Ga3AsN2 in I-4m2 by MACE-MPA-0 (machine-learned potential) (remark: doubtful: it relaxed to a cell whose proportions differ from the given one's by over 8%) -> ΔHf -0.23 eV/atom
AlIn2GaP3As in Cm by SevenNet-0 (machine-learned potential) -> ΔHf -0.35 eV/atom
rutile TiO2 in P42/mnm by LDA (remark: doubtful: it includes the strain energy of another functional's geometry) -> ΔHf -3.45 eV/atom; vs measured: formation enthalpy = -944 kJ/mol (rutile, 298 K)
beta-LiGaO2 by GGA-PBEsol -> ΔHf -2.08 eV/atom